Simulation summary

According to HSE, cubic InNbCu4 [F-43m] has a volume of 14.4 Å³ per atom.